According to r2SCAN on HSE06 geometries, the complex formed by gallium-site boron and gallium-site aluminum in alpha-GaN (charge +1, spin 1/2, about Cs symmetry, nucleus: N with 1 Al at 1.89 Å and 3 Ga at 1.95 to 1.96 Å, 2.89 Å from the atom with the most spin) has a ¹⁴N nuclear quadrupole coupling constant of -0.79 MHz and a site spin magnetisation (Voronoi-cell integration) of 0.046 electrons.
According to G0W0@ωB97X-D3(BJ)//ωB97X-D3(BJ), gaseous GaHCl (name: chlorohydridogallium) (remark: not checked against measurements) has an ionisation energy of occupied level 7, counted from the highest, degenerate levels grouped of 15.6 eV, an ionisation energy of occupied level 8, counted from the highest, degenerate levels grouped of 24.7 eV, an ionisation energy of occupied level 9, counted from the highest, degenerate levels grouped of 27.2 eV and an ionisation energy of occupied level 10, counted from the highest, degenerate levels grouped of 27.3 eV.
At the ωB97M-V/SMD//B3LYP-D4 level, the aqueous oxidation of the Si-Si bond of SiHF-Si on an edge of a ten-atom cage cut from silicon and capped with H, as on a (100) face (a cluster model of silicon) by H2O2 with HF (3 further explicit waters, etchant at 1 mol/L, its parts already together, multistep oxidation) (remark: this method missed its lab check; the change with temperature is unreliable) shows a Gibbs free energy barrier at 80 °C (largest rise from the reactants or any preceding minimum) of 80.6 kJ mol⁻¹ and a log10 of the Eyring rate constant per bond (s⁻¹) at 80 °C and 1 M preassociated etchant of 0.9.
According to r2SCAN on HSE06 geometries, the complex formed by a hafnium vacancy and silicon-site phosphorus in hafnon (HfSiO4) (charge 0, spin 1/2, about C1 symmetry, nucleus: O with 1 Si at 1.70 Å and 1 Hf at 2.36 Å, with the most spin) (remark: this charge is never the stable one) has a ¹⁷O NQCC of -13.4 MHz and a site spin magnetisation (Voronoi-cell integration) of 0.808 electrons.